Calculated properties

Ga2BaSiSe6 (P1); DFT-r2SCAN; r2SCAN Boltzmann-transport lattice thermal conductivity κ_l along the best-conducting direction at 300 K 0.76 W m⁻¹ K⁻¹
Y4GeSe3 (I4/mmm); DFT-r2SCAN; width of the energy window where the principal components of Re ε differ in sign 0.00 eV; C*_ab 2; L* 60; a* -1; b* component in CIE L*a*b* color space -1; smallest principal plasma frequency ħω_p 3.92 eV